[r2SCAN + T-matrix and Boltzmann transport] ZnInGaO4 [#160], H interstitial, ordered model, charge +1, no free-carrier scattering, averaged over directions (remark: this method missed its lab check on dopants that give free carriers; the defect's scattering is probably a little low; the real, disordered material conducts heat much less well; rough, as an atom is too loosely held to be harmonic): defect density threshold for 10% suppression of κ_ph at T = 300 K = 2.6e+19 cm⁻³, defect density threshold for 50% suppression of κ_ph at T = 300 K = 5.7e+20 cm⁻³
[r2SCAN + T-matrix and Boltzmann transport] bixbyite In2O3 [#206], Au dopant on an In site, S6-symmetric In site, charge +2, no free-carrier scattering (remark: this method missed its lab check on dopants that give free carriers; the defect's scattering is probably a little low): defect density threshold for 10% suppression of κ_ph at T = 300 K = 1.1e+20 cm⁻³
[HSE06 (partly with r2SCAN force constants) + T-matrix and Boltzmann transport] 4H-SiC [P63mc], Cd on Si's site, 4H polytype, hexagonal (h) Si site, charge -2, no free-carrier scattering, averaged over directions (remark: the same calculation in r2SCAN missed its lab check on dopants that give free carriers; the defect's scattering is probably a little low; from a small supercell, whose images affect the defect strongly): defect density threshold for 10% suppression of κ_ph at T = 300 K = 1e+18 cm⁻³, defect density threshold for 50% suppression of κ_ph at T = 300 K = 4e+19 cm⁻³
[r2SCAN + T-matrix and Boltzmann transport] ZB GaAs, Ti dopant on a Ga site, charge +1, no free-carrier scattering (remark: this method missed its lab check on dopants that give free carriers; the defect's scattering is probably a little low): defect density threshold for 10% suppression of κ_ph at T = 300 K = 1.7e+19 cm⁻³, defect density threshold for 50% suppression of κ_ph at T = 300 K = 2.3e+20 cm⁻³
[r2SCAN + T-matrix and Boltzmann transport] wurtzite ZnO [#186], F interstitial, charge -1, no free-carrier scattering, averaged over directions (remark: this method missed its lab check on dopants that give free carriers; the defect's scattering is probably a little low): defect density threshold for 10% suppression of κ_ph at T = 300 K = 3.3e+19 cm⁻³, defect density threshold for 50% suppression of κ_ph at T = 300 K = 4.2e+20 cm⁻³
[HSE06 (partly with r2SCAN force constants) + T-matrix and Boltzmann transport] wurtzite AlN, Sn dopant on an Al site, charge -1, no free-carrier scattering, averaged over directions (remark: the same calculation in r2SCAN missed its lab check on dopants that give free carriers; the defect's scattering is probably a little low): defect density threshold for 10% suppression of κ_ph at T = 300 K = 1.6e+18 cm⁻³, defect density threshold for 50% suppression of κ_ph at T = 300 K = 2.8e+19 cm⁻³
[HSE06 (partly with r2SCAN force constants) + T-matrix and Boltzmann transport] m-ZrO2, B dopant on a Zr site, charge -1, B relaxed off the site, like an interstitial beside a vacancy, no free-carrier scattering, averaged over directions (remark: the same calculation in r2SCAN missed its lab check on dopants that give free carriers; the defect's scattering is probably a little low; the host's anharmonic force constants fit less well than usual): defect density threshold for 10% suppression of κ_ph at T = 300 K = 3.9e+19 cm⁻³, defect density threshold for 50% suppression of κ_ph at T = 300 K = 5.7e+20 cm⁻³
[r2SCAN + T-matrix and Boltzmann transport] cubic diamond (C), N interstitial, charge +1, no free-carrier scattering (remark: this method missed its lab check on dopants that give free carriers): defect density threshold for 10% suppression of κ_ph at T = 300 K = 1e+18 cm⁻³, defect density threshold for 50% suppression of κ_ph at T = 300 K = 1.5e+19 cm⁻³
[PBEsol (partly with r2SCAN force constants) + T-matrix and Boltzmann transport] rutile SnO2 [#136], Hf dopant on a Sn site, neutral, averaged over directions (remark: the same calculation in r2SCAN missed its lab check): defect density threshold for 10% suppression of κ_ph at T = 300 K = 4.7e+19 cm⁻³, defect density threshold for 50% suppression of κ_ph at T = 300 K = 8.7e+20 cm⁻³
[r2SCAN + T-matrix and Boltzmann transport] diamond cubic Si [Fd-3m], C on Si's site, neutral (remark: this method missed its lab check): defect density threshold for 10% suppression of κ_ph at T = 300 K = 2.1e+19 cm⁻³, defect density threshold for 50% suppression of κ_ph at T = 300 K = 5e+20 cm⁻³
[PBEsol (partly with r2SCAN force constants) + T-matrix and Boltzmann transport] corundum (Al2O3), C dopant on an O site, charge -2, no free-carrier scattering, averaged over directions (remark: the same calculation in r2SCAN missed its lab check on dopants that give free carriers; the defect's scattering is probably a little low; the change in the bonds probably reaches beyond the atoms calculated): defect density threshold for 10% suppression of κ_ph at T = 300 K = 6.7e+19 cm⁻³
[r2SCAN + T-matrix and Boltzmann transport] zinc-blende AlAs [F-43m], interstitial Si, charge +2, no free-carrier scattering (remark: this method missed its lab check on dopants that give free carriers; the defect's scattering is probably a little low): defect density threshold for 10% suppression of κ_ph at T = 300 K = 1.7e+18 cm⁻³, defect density threshold for 50% suppression of κ_ph at T = 300 K = 2.6e+19 cm⁻³